At the HSE06 level, charge-compensated La/Si co-doped polar orthorhombic HfO2 (Pca2_1) with La on 6.25% and Si on 3.12% of cation sites and vacancies on 1.56% of O sites (zero stress, single Hf29La2SiO63 SQS, single domain, axis 1 ∥ long axis, axis 3 ∥ P (fluorite reference)) (remark: not checked against measurements; a more distorted form of the stress-free polar phase is lower) shows a piezoelectric coefficient e33 of -1.20 C/m2, a piezoelectric coefficient e31 of -1.77 C/m2, a piezoelectric coefficient e32 of -1.24 C/m2, a piezoelectric coefficient e15 of -0.22 C/m2 and a piezoelectric coefficient e24 of 0.56 C/m2.